{"compound": "first transition state in the aqueous cleavage of the Sb-O bond of Sb(OH)2-OSb(OH)2 (a cluster model of the native oxide of a III-V compound of Sb) by H3PO4", "system": "3 further explicit waters, etchant at 1 mol/L, associative path; at this point: Sb-O forms and H transfer", "method": "B3LYP-D4/C-PCM", "Sb-O bond distance (bond to the leaving group) [Å]": 2.069, "imaginary frequency magnitude [1/cm]": 549, "interatomic distance r(Sb-O) for the developing bond [Å]": 2.644, "angle between the forming bond and the leaving-group bond [deg]": 84}
{"compound": "second intermediate in the aqueous cleavage of the Sb-O bond of Sb(OH)2-OSb(OH)2 (a cluster model of the native oxide of a III-V compound of Sb) by acid hydrolysis with H3O⁺", "system": "3 further explicit waters, etchant at 1 mol/L, associative path; at this point: adduct", "method": "B3LYP-D4/C-PCM", "Sb-O bond distance (bond to the leaving group) [Å]": 2.268}
{"compound": "gaseous SbOBr3⁻", "system": "doublet, anion of: tribromooxoantimony", "method": "ωB97X-D3(BJ)", "Sb–O distance [Å]": 1.807, "length of the shortest bond between central Sb and ligand Br [Å]": 2.558, "longest Sb–Br distance from the central atom to a ligand [Å]": 2.658, "minimum bond angle θ(Br–Sb–Br) [deg]": 101, "θ_max(Br–Sb–Br) [deg]": 128, "smallest ∠(Br–Sb–O) [deg]": 107}
{"compound": "gaseous Sb(OMe)2⁻", "system": "singlet, anion of: dimethoxoantimony", "method": "ωB97X-D3(BJ)", "distance between the central Sb atom and a coordinating O atom [Å]": 2.034, "O–Sb–O interatomic angle [deg]": 93}